Within r²SCAN, the (100) facet of tetragonal Zn11Pb [No. 141] (remark: perhaps lowered by a distortion) is found to have a surface energy of 0.76 J/m².
The (101) facet of tetragonal LiMgIn3As4 [No. 115] was studied in r2SCAN+rVV10 (remark: may be polar), where its surface energy equals 0.81 J/m².
The (001) facet of orthorhombic Sr4Mn3O10 [No. 64] was studied in r2SCAN+U, where its surface energy equals 1.00 J/m².
Within r2SCAN+U+rVV10, the (130) facet of orthorhombic RbMnZrF7 [No. 63] is found to have a surface energy of 0.51 J/m².
The (20-1) facet of monoclinic TlBi2SbTe2I6 [No. 5] was studied in r2SCAN+rVV10, where its surface energy equals 0.20 J/m².
Within r²SCAN, the (110) facet of monoclinic Co5In11 [No. 10] is found to have a surface energy of 0.80 J/m².
The (110) facet of orthorhombic BeCdAs4 [No. 22] was studied in r²SCAN, where its surface energy equals 0.59 J/m².
Within r²SCAN, the (111) facet of tetragonal Sn3Ge [No. 115] is found to have a surface energy of 0.72 J/m².